DFT results

Q: What does DFT-PBEsol give for the band of the O-H stretch of OH bonded to Hf and Si (one mode per cell) at the reacting site before the step Hf-O-H* + Ti(OMe)4 → Hf-O-Ti(OMe)3* + MeOH (earlier: HfCl4 binds at O-H and loses Cl as HCl, then H2O replaces the grafted group's Cl with OH, releasing HCl (three times)) on hydroxylated α-cristobalite SiO2(101) (single silanols, 4.9 OH/nm²) (1.6 nm² cell)?
A: The mean bond distance of the stretching bonds is 0.982 Å.